monoclinic Ba2Zr3O8 in C2/m; rigid-ion Morse (force field) (remark: without LO-TO splitting); ω_max(Γ): 767 cm⁻¹
CaRhGeSi2 in I4mm; PET-OMAD-S (machine-learned potential) (remark: without LO-TO splitting); ω_max(Γ): 363 cm⁻¹
tetragonal Ag9Cu in P4/m; DFT-PBEsol (remark: without LO-TO splitting); ω_max(Γ): 182 cm⁻¹
monoclinic PbSnSTe in P2_1/m; DFT-PBEsol (remark: without LO-TO splitting); ω_max(Γ): 163 cm⁻¹
monoclinic Ti3CuGa3 in C2/m; DFT-PBEsol (remark: without LO-TO splitting); ω_max(Γ): 308 cm⁻¹
Pd4Au2Cu5 in C2/m; DFT-PBEsol (remark: without LO-TO splitting); ω_max(Γ): 217 cm⁻¹
YSbS3 in P21/m; PET-OMAD-S (machine-learned potential) (remark: without LO-TO splitting); ω_max(Γ): 326 cm⁻¹
tetragonal Ta2Pt in I4/mcm; DFT-PBEsol (remark: without LO-TO splitting); ω_max(Γ): 281 cm⁻¹
rhombohedral Pd6Ga8Al in R-3; MACE-MPA-0 (machine-learned potential) (remark: without LO-TO splitting); ω_max(Γ): 282 cm⁻¹
tetragonal Zr2CoNiSb2 in I-42d; MACE-MPA-0 (machine-learned potential) (remark: without LO-TO splitting); ω_max(Γ): 255 cm⁻¹
tetragonal Ti5Ru4Al in P4/mmm; DFT-PBEsol (remark: without LO-TO splitting); ω_max(Γ): 367 cm⁻¹
YCo2Ga2 in I4/mmm; DFT-PBEsol (remark: without LO-TO splitting); ω_max(Γ): 304 cm⁻¹
hexagonal SrAuP in P-6m2; PET-OMat-S (machine-learned potential) (remark: without LO-TO splitting); ω_max(Γ): 201 cm⁻¹
cubic Ni6In2N in Fm-3m; DFT-PBEsol (remark: without LO-TO splitting); ω_max(Γ): 566 cm⁻¹
orthorhombic Ti3PN in Cmcm; PET-MAD-S 1.6 (machine-learned potential) (remark: without LO-TO splitting); ω_max(Γ): 607 cm⁻¹
tetragonal CaSiN2 in I-42d; DFT-PBEsol (remark: without LO-TO splitting); ω_max(Γ): 896 cm⁻¹